optB86b-vdW on r²SCAN geometries run on TiB₂ (titanium diboride) (P6/mmm, #191), Fe dissolved, element-rich limits at μi = μi(pure element) or where a vacancy formation energy reaches zero, other compounds neglected (remark: the same calculation in r2SCAN missed its lab check; may not be converged with the cell's size; this route is in doubt) finished: Ti-rich equilibrium activation enthalpy of diffusion via V_Ti, with its most stable site as the zero of energy = 10.89 eV, Q (V_Ti mechanism, equilibrium, B-rich, from the most stable site) = 7.02 eV
PBEsol on r²SCAN geometries run on Ti5Si3 (P63/mcm), dissolved Cd, rich limits set by the pure elements or spontaneous vacancies, ignoring other compounds (remark: the same calculation in r2SCAN missed its lab check; this route is in doubt) finished: Ti-rich equilibrium activation enthalpy of diffusion via V_Ti, with its most stable site as the zero of energy = 6.57 eV, Q (V_Ti mechanism, equilibrium, Si-rich, from the most stable site) = 4.14 eV
optB86b-vdW on r²SCAN geometries run on TiSi (titanium monosilicide) (Pnma, #62), Os dissolved, element-rich limits at μi = μi(pure element) or where a vacancy formation energy reaches zero, other compounds neglected (remark: the same calculation in r2SCAN missed its lab check) finished: Ti-rich equilibrium activation enthalpy of diffusion via V_Ti, with its most stable site as the zero of energy = 7.88 eV, Q (V_Ti mechanism, equilibrium, Si-rich, from the most stable site) = 4.42 eV